Calculated properties

Crystal, Symmetry, System, Method, Remark, Result
zinc-blende GaSb, F-43m, "Si on Sb's site next to a vacancy of Sb, charge 0, atom: Ga with 1 Si at 2.39 Å and 2 Sb at 2.64 Å, 2.4 Å from the defect", r²SCAN ΔSCF, "such values missed their lab check, which had only other elements; one k-point can split like atoms by about 0.3 eV", initial-state part of the Ga 2p shift (relative to the perfect crystal) 0.26 eV
"InP(110), clean surface", -, "band of the antisymmetric deformation of CH3 bonded to N (3 modes per cell) at the reacting site after the step SiMe3(NMe2) → SiMe3* + NMe2*, A_cell = 1.5 nm²", rev-vdW-DF2, the product may have lower forms, harmonic wavenumber (intensity-weighted mean) 1441 cm-1